Compound  System  Theory  Remark  Zn 2p3/2 BE (vs. E_vac of the adsorbate-free surface, one-point calibration to experiment) [eV]
(0001) face of wurtzite-structure ZnO after hydroxylation, carrying 5.6 OH bridges per nm²  surface Zn atom (bonded to 3 O, and to S of the adsorbate; 1.3 Å below the adsorbate-free surface's top heavy atom) beside intact adsorbed EtSH, coverage = 0.92/nm2  PBEsol ΔSCF on r2SCAN+rVV10 geometries  its lab check passed, but had no case like this; the slab has an unscreened polarization field; the slab's own field lowers the top's lines by roughly 0.2 eV against the substrate's; its calibration, in a metal, may not carry over; at best metastable, as a reacted form is lower; a bond of the surface opens  1024.46